Simulation summary

SnMoS3Te (P3m1) by PBE+D3(BJ) -> density of electronic states g(E) within roughly 0.2 eV on either side of the Fermi level 0.416 states/eV per atom